Computed values

With r2SCAN, we obtain for Zr3TiN4 in R-3m a width of the clear window above the lowest plasmon of 0.00 eV, a width of the hyperbolic range of photon energy of 0.00 eV, a chroma C* of 17, a lightness L* of 94, a redness a* of -3 and a yellowness b* of 17.